DFT results

Task: estimate the ωB97M-V//ωB97X-D3(BJ) result for Br-atom loss on electron ionization of gaseous Si2Br6 (products: SiBr3SiBr2⁺ + Br + 2 e⁻) (parent molecule: hexabromodisilane) (remark: not checked against measurements).
Answer: 0 K thermochemical threshold energy 11.05 eV

Task: estimate the CCSD(T)//ωB97X-D3(BJ) result for the gas-phase dissociative electron attachment e⁻ + Me2NNH2 → CH3NNH2 + CH3⁻ (parent molecule: 1,1-dimethylhydrazine) (remark: not checked against measurements).
Answer: 0 K thermochemical threshold energy 2.66 eV

Q: What does B2GP-PLYP-D3(BJ)//ωB97X-D3(BJ) give for the gas-phase dissociative ionization e⁻ + CuCp(SMe2) → Cu(SMe2)⁺ + Cp + 2 e⁻ (remark: not checked against measurements)?
A: The 0 K thermochemical threshold energy is 9.16 eV.

Task: estimate the r2SCAN-D4//ωB97X-D3(BJ) result for the reaction MoI4(g) + e⁻ → MoI3⁺(g) + I⁻(g) + e⁻ (remark: not checked against measurements).
Answer: 0 K thermochemical threshold energy 7.51 eV